monticellite (MgCaSiO<sub>4</sub>) (Pnma, orthorhombic) by r2SCAN → c<sub>V</sub>(298 K) 0.774 J/(g K)
MnRbAs (P4/nmm, tetragonal) by r2SCAN+rVV10 → 298 K rms displacement ⟨u_c²⟩^(1/2) of rubidium atoms 0.126 Å, u<sub>rms</sub> of Rb perpendicular to c at 298 K 0.127 Å, 298 K rms displacement ⟨u_c²⟩^(1/2) of manganese atoms 0.108 Å, u<sub>rms</sub> of Mn perpendicular to c at 298 K 0.099 Å, 298 K rms displacement ⟨u_c²⟩^(1/2) of arsenic atoms 0.108 Å, u<sub>rms</sub> of As perpendicular to c at 298 K 0.095 Å
CoZnTeO<sub>6</sub> (P-31c, trigonal), at 600 K by r2SCAN+U → κ<sub>L</sub> 3.1 W/mK, lattice thermal conductivity κ<sub>pure</sub> of isotopically pure material 3.1 W/mK, κ<sub>ph</sub> with boundary scattering for 100 nm grains 2.6 W/mK, phonon thermal diffusivity 0.86 mm²/s, C<sub>V</sub> per unit volume 3.60 MJ/(m³ K), heat-capacity-weighted anharmonic phonon linewidth as a percentage of frequency 4.3
CdAg<sub>2</sub>GeS<sub>4</sub> (I-42m, tetragonal) by r2SCAN → frequency of the highest phonon mode 394 cm^-1, ω<sub>LO</sub>,max at Γ 392 cm^-1, average phonon wavenumber 180 cm^-1, T<sub>D</sub> derived from the average phonon frequency 345 K, maximum phonon gap 63 cm^-1, phonon zero-point energy E<sub>ZP</sub> 33.4 meV per atom
ordered inverse spinel TiMn<sub>2</sub>O<sub>4</sub>, at 600 K by r2SCAN+U → κ<sub>L</sub> 3.7 W/mK, lattice thermal conductivity κ<sub>pure</sub> of isotopically pure material 3.7 W/mK, κ<sub>ph</sub> with boundary scattering for 100 nm grains 2.7 W/mK, phonon thermal diffusivity 1.1 mm²/s, C<sub>V</sub> per unit volume 3.33 MJ/(m³ K), heat-capacity-weighted anharmonic phonon linewidth as a percentage of frequency 7.0
Cd2Sn2Sb3As (C2), electrons by HSE06 + SOC → peak relaxation-time-normalized power factor at 300 K with S at least 100 μV K⁻¹ in absolute value 0.40 ×10¹⁰ W/(m K² s)
IrLaBa<sub>3</sub>O<sub>6</sub> (R-3c, rhombohedral) by r2SCAN → pressure coefficient of the highest-frequency mode 4.9 cm-1/GPa, Grüneisen constant of the highest-frequency vibration 0.96, minimum Grüneisen coefficient of vibrational modes with wavenumbers of at least 50 cm-1 0.4, bulk modulus 103 GPa
IrBa<sub>2</sub>O<sub>4</sub> (P4/mmm, tetragonal) by r2SCAN → V/N 19 A^3/atom
Mo<sub>2</sub>WSe<sub>4</sub>S<sub>2</sub> (P3m1, trigonal), electron carriers by r2SCAN + SOC (remark: The undoped crystal's own electrons and holes change the coefficient by 10 μV/K or more up to 10¹⁸ per cm³ at 900 K, and the second set's often at heavier doping and lower temperature too. Those values hang on the gap, and on giving electrons and holes the same relaxation time. r2SCAN usually makes a gap too narrow. HSE06 gives these bands a gap of 1.13 eV) → Seebeck coefficient at 300 K and a carrier concentration of 1e+18 cm⁻³ -464 uV/K, Seebeck coefficient at 300 K and a carrier concentration of 1e+19 cm⁻³ -266 uV/K, Seebeck coefficient at 300 K and a carrier concentration of 1e+20 cm⁻³ -82 uV/K, Seebeck coefficient at 300 K and a carrier concentration of 1e+21 cm⁻³ -42 uV/K
Mo<sub>3</sub>WTe<sub>2</sub>Se<sub>6</sub> (P3m1, trigonal) by HSE06 → clamped-ion dielectric permittivity ε(∞) 13.2, real part of the refractive index 3.63, birefringence 1.438, electronic zero-frequency reflectivity R(0) 0.323, high-frequency polarizability α<sub>∞</sub> 50.1 Å³ per formula unit
Ir<sub>2</sub>S<sub>3</sub> (R-3c, rhombohedral), at 300 K by r2SCAN → percentage ratio of third-order to harmonic forces under classical thermal sampling 11, four-phonon scattering as a percentage of all scattering of heat-carrying phonons 3, coherence contribution to lattice thermal conductivity in percent 0.00
ZnCd<sub>4</sub>Te<sub>5</sub> (R3m, rhombohedral) by r2SCAN+rVV10 and r2SCAN → position of the strongest infrared absorption band 144 cm^-1, I<sub>IR</sub> of the strongest band 579 km/mol, sum of infrared (IR) band intensities 1265 km/mol, highest polar longitudinal optical phonon frequency 189 cm^-1
Ru<sub>3</sub>Co (P-6m2, hexagonal) by PBEsol → majority-spin plasma energy 4.8 eV, N(E<sub>F</sub>) for majority spin 0.37 per eV per atom, majority-spin electron–phonon coupling constant λ 0.37, transport e-ph coupling strength of majority-spin electrons 0.44, minority-spin plasma energy 5.3 eV, minority-spin DOS at E<sub>F</sub> 0.48 per eV per atom
FeVF6 (R-3) by r2SCAN+U (remark: without LO-TO splitting) → highest optical phonon frequency at Γ 601 cm^-1
BaGaGeH (P3m1) by HSE06 → clamped-ion dielectric permittivity ε(∞) 14.3, real part of the refractive index 3.78, birefringence 0.809, electronic zero-frequency reflectivity R(0) 0.338, high-frequency polarizability α<sub>∞</sub> 16.6 Å³ per formula unit
GaPtNb (F-43m, cubic) by r2SCAN → average on-site force constant of Nb 244 N/m, average on-site force constant of Pt 244 N/m, average on-site force constant of Ga 135 N/m